Within r²SCAN+U, MoSi2O6(110) surface [#15] (outermost layer O, subsurface MoO) is found to have a local magnetic moment of the topmost Mo atoms of 0.95 μB.
Within DD-RSH-CAM, iron on the gallium site in ordered AgGaTe1.5Se0.5 [#5] is found to have a (0/-) level relative to the valence band maximum of 0.18 eV and a (0/-) level's depth below the conduction band minimum of 1.39 eV.